DFT results

Task: estimate the r2SCAN result for Ba₂Ga₃Al₅ (space group P4̄m2).
Answer: free-carrier plasma energy without interband screening 3.61 eV, smallest principal value of unscreened ħω_p 1.85 eV, lowest plasmon energy 12.00 eV, solar absorptivity of the opaque material 40 %, luminous transmittance of a 10 nm thick film 13 % and spectral width of the hyperbolic regime 0.03 eV

Task: estimate the r2SCAN result for Mg2NiAu (space group P4/mmm).
Answer: free-carrier plasma energy without interband screening 6.99 eV, lowest plasmon energy 10.19 eV, −ε1/ε2 at 633 nm 0.22, solar absorptivity of the opaque material 29 %, luminous transmittance of a 10 nm thick film 20 % and spectral width of the hyperbolic regime 0.00 eV

Q: What does r2SCAN give for Sc₂Ni₂Zn (space group Immm)?
A: The free-carrier plasma energy without interband screening is 4.23 eV, the smallest principal value of unscreened ħω_p is 2.82 eV, the lowest plasmon energy is 13.52 eV, the −ε1/ε2 at 633 nm is 0.09, the solar absorptivity of the opaque material is 41 % and the luminous transmittance of a 10 nm thick film is 26 %.

Q: What does r2SCAN give for Ca₅CuAu₂ (space group Pbam)?
A: The free-carrier plasma energy without interband screening is 2.97 eV, the smallest principal value of unscreened ħω_p is 2.56 eV, the lowest plasmon energy is 3.60 eV, the photon-energy span of the clear window above the plasmon is 0.00 eV, the −ε1/ε2 at 633 nm is 1.2 and the solar absorptivity of the opaque material is 31 %.

Task: estimate the r2SCAN result for Cu7Ag2 (space group I4/mmm).
Answer: free-carrier plasma energy without interband screening 8.71 eV, smallest principal value of unscreened ħω_p 8.18 eV, −ε1/ε2 at 633 nm 1.7, solar absorptivity of the opaque material 18 %, luminous transmittance of a 10 nm thick film 41 % and spectral width of the hyperbolic regime 0.00 eV

Q: What does r2SCAN give for V2Ni3B2 (space group Cmmm)?
A: The free-carrier plasma energy without interband screening is 3.61 eV, the smallest principal value of unscreened ħω_p is 2.29 eV, the lowest plasmon energy is 11.90 eV, the −ε1/ε2 at 633 nm is 0.13, the solar absorptivity of the opaque material is 36 % and the luminous transmittance of a 10 nm thick film is 19 %.

Task: estimate the r2SCAN result for CaPd₂Au₅ (space group Pbam).
Answer: free-carrier plasma energy without interband screening 4.78 eV, smallest principal value of unscreened ħω_p 4.33 eV, −ε1/ε2 at 633 nm 0.37, solar absorptivity of the opaque material 37 %, luminous transmittance of a 10 nm thick film 31 % and spectral width of the hyperbolic regime 0.00 eV

Q: What does r2SCAN give for BaPd₄BiP₂ (space group P4/mmm)?
A: The free-carrier plasma energy without interband screening is 4.45 eV, the smallest principal value of unscreened ħω_p is 1.80 eV, the lowest plasmon energy is 11.77 eV, the −ε1/ε2 at 633 nm is 0.73, the solar absorptivity of the opaque material is 42 % and the luminous transmittance of a 10 nm thick film is 42 %.

Q: What does r2SCAN give for Y4PtAg3 (space group Pmm2)?
A: The free-carrier plasma energy without interband screening is 3.57 eV, the smallest principal value of unscreened ħω_p is 2.76 eV, the lowest plasmon energy is 11.67 eV, the −ε1/ε2 at 633 nm is 0.88, the solar absorptivity of the opaque material is 38 % and the luminous transmittance of a 10 nm thick film is 43 %.

Task: estimate the r2SCAN result for Y₂PdPt₉ (space group P4/mmm).
Answer: free-carrier plasma energy without interband screening 3.84 eV, smallest principal value of unscreened ħω_p 2.49 eV, lowest plasmon energy 21.65 eV, solar absorptivity of the opaque material 36 %, luminous transmittance of a 10 nm thick film 18 % and spectral width of the hyperbolic regime 0.00 eV

Task: estimate the r2SCAN result for Cu2AgAu2Zn2 (space group C2/m).
Answer: free-carrier plasma energy without interband screening 7.62 eV, smallest principal value of unscreened ħω_p 6.71 eV, −ε1/ε2 at 633 nm 3.0, solar absorptivity of the opaque material 19 %, luminous transmittance of a 10 nm thick film 43 % and spectral width of the hyperbolic regime 0.00 eV

Task: estimate the r2SCAN result for Zr₂Se₂S (space group C2/c).
Answer: free-carrier plasma energy without interband screening 3.24 eV, smallest principal value of unscreened ħω_p 2.39 eV, lowest plasmon energy 1.53 eV, photon-energy span of the clear window above the plasmon 0.00 eV, solar absorptivity of the opaque material 56 % and luminous transmittance of a 10 nm thick film 54 %

Task: estimate the r2SCAN result for Sc5IrZn4 (space group P4/mmm).
Answer: free-carrier plasma energy without interband screening 4.53 eV, smallest principal value of unscreened ħω_p 4.01 eV, lowest plasmon energy 13.33 eV, −ε1/ε2 at 633 nm 0.06, solar absorptivity of the opaque material 47 % and luminous transmittance of a 10 nm thick film 32 %

Task: estimate the r2SCAN result for ZrTi₂Ni₉ (space group R3̄m).
Answer: free-carrier plasma energy without interband screening 2.00 eV, smallest principal value of unscreened ħω_p 1.88 eV, lowest plasmon energy 15.12 eV, solar absorptivity of the opaque material 37 %, luminous transmittance of a 10 nm thick film 9 % and spectral width of the hyperbolic regime 0.00 eV

Task: estimate the r2SCAN result for CaNi₅As₃ (space group Cmcm).
Answer: free-carrier plasma energy without interband screening 2.56 eV, smallest principal value of unscreened ħω_p 2.23 eV, lowest plasmon energy 17.59 eV, −ε1/ε2 at 633 nm 0.24, solar absorptivity of the opaque material 43 % and luminous transmittance of a 10 nm thick film 32 %

Task: estimate the r2SCAN result for Ta₂Ru₅AlB₂ (space group P4/mbm).
Answer: free-carrier plasma energy without interband screening 3.43 eV, smallest principal value of unscreened ħω_p 1.95 eV, lowest plasmon energy 9.79 eV, solar absorptivity of the opaque material 49 %, luminous transmittance of a 10 nm thick film 18 % and spectral width of the hyperbolic regime 0.00 eV